First-principles data

* atomic Cl adsorbed on α-cristobalite SiO2(101) with 4.9 single silanols per nm², areal density of adsorbates: 0.61 nm⁻²: r²SCAN+rVV10 shortest Cl_ads–O_surf bond distance 2.43 Å, min. d(H···Cl), H-bond with surface O-H as the donor 2.24 Å